First-principles data

crystal	symmetry	case	functional	remark	result
Hg2CdSeTe2	Imm2	under an applied pressure of 3 GPa	r2SCAN+rVV10+SOC	-	V/N 30.6 Å³ per atom
CuBC4N4	P-43m	-	r2SCAN+D3(BJ)	-	lowest zone-centre optic mode frequency (negative when imaginary) 77.56 cm⁻¹; one-third of the trace of the high-frequency dielectric tensor 3.141; long-wavelength refractive index n∞ averaged over polarisation directions 1.772; signed birefringence (nε − nω) 0.000
MnPd2Pb	Fm-3m	-1.2% biaxial strain in the (001) plane	r2SCAN meta-GGA	without LO-TO splitting	highest optical phonon frequency at Γ 155 cm⁻¹
ordered AlP0.6As0.4	Imm2	-	GFN1-xTB (tight binding)	-	bulk modulus B0 69 GPa
ordered Mg0.2Hg0.8Se	R3m	-	PET-MAD-S 1.6 (machine-learned potential)	-	C44 11.98 GPa; Poisson's ratio νH in the Hill approximation 0.367; longitudinal sound velocity vl (polycrystalline) 3.040 km/s; transverse elastic wave velocity in the polycrystal 1.391 km/s; Debye temperature ΘD from the average sound velocity 151.8 K
CaCd2ZnSe4	R3m	-	HSE06 hybrid DFT	-	lowest zone-centre optic mode frequency (negative when imaginary) 21.59 cm⁻¹
ordered Ga0.5Al0.5Te0.125Se0.875	P3m1	uniaxial strain ε = +1% along [11-20]	rVV10	-	total energy per atom referenced to zero strain 0.618 meV atom⁻¹; uniaxial normal stress (compression negative) 0.748 GPa
Ba2AuInO4	P4/mmm	-	SCAN	-	conduction-band effective mass 0.30 m_e
AgAlSe2	P3m1	-	DFT-LDA	doubtful: it includes the strain energy of another functional's geometry	total energy with respect to the I-42d structure 48.83 meV atom⁻¹
NbW3	P4/mmm	-	HISS	-	computed VBM–CBM gap 0.00 eV
ilmenite-type ZnSiO3	-	uniaxial strain ε = -1.5% along [1-100]	rigid-ion Morse (force field)	-	lowest zone-centre optic mode frequency (negative when imaginary) 154.7 cm⁻¹
LaLu3S4F4	Imm2	-	r2SCAN meta-GGA	-	conduction-band effective mass 0.43 m_e
Hf2S4Br3Cl	P1	-	rVV10	-	bulk modulus B0 25 GPa
KNaS	Pnma	-	DFT (PBEsol)	without LO-TO splitting	highest optical phonon frequency at Γ 332 cm⁻¹
Cu2InFeSe4	I-42m	-	HSE06 hybrid DFT	doubtful	computed VBM–CBM gap 0.57 eV
Mg2ScWO6	R3	-	HSE06 hybrid DFT	-	heat of formation -2.67 eV/atom